Task: estimate the r2SCAN result for Al<sub>2</sub>Pt<sub>8</sub>Zr (#71).
Answer: ρλ figure of merit along the worst transport axis 17.7 ×10⁻¹⁶ Ω m²

Task: estimate the r2SCAN result for Co<sub>3</sub>Zr<sub>3</sub>Si (#12).
Answer: net magnetization 0.00 μ_B/atom

Q: What does r²SCAN+rVV10 give for Ba2PF (P3m1)?
A: The m<sub>e</sub>* in the ab plane is 0.38 m_0 and the effective electron mass in the c direction is 0.46 m_0.

Q: What does r2SCAN give for Al<sub>3</sub>Cu<sub>2</sub>NiZr<sub>2</sub>Y (#38)?
A: The Re ε<sub>r</sub> at 633 nm wavelength is 0.73 and the imaginary part of the dielectric constant at a wavelength of 633 nm is 20.